cubic boron nitride (F-43m, cubic), substitutional Be on the B site (BeB), charge -1 by DFT-PBEsol → separation between the beryllium atom and each of its 4 nearest nitrogen atoms 1.64 Å, Be–N stretching force constant for the 4 nearest N neighbors 9.8 eV/Å²